Task: estimate the r2SCAN+U+rVV10 result for CsCaMnCl6 [C2].
Answer: avg. Bader charge (Cs) 0.90 e, avg. Bader charge (Ca) 1.59 e, avg. Bader charge (Mn) 1.62 e and avg. Bader charge (Cl) -0.69 e

Q: What does r²SCAN give for intermetallic SrNiZn2 [R3m]?
A: The modulus of rigidity (G) is 23.3 GPa, the elastic modulus (E) is 61.7 GPa, the Poisson's ratio ν is 0.32, the density ρ is 5.52 g/cm^3, the bulk modulus of elasticity is 55.7 GPa and the elastic anisotropy (universal index) is 2.4.

Q: What does r²SCAN give for intermetallic CoPd6Au [P4/mmm]?
A: The volume per atom is 14.9 Å^3/atom.

Q: What does r2SCAN shifted to the HSE06 gap give for Rb3NdTm2O6 [C2/m]?
A: The long-wavelength index of refraction is 1.83, the ε_∞ is 3.36, the index of refraction at 589 nm is 1.86, the long-wavelength Δn is 0.065, the optical anisotropy Δn (589 nm) is 0.070 and the ν_d is 41.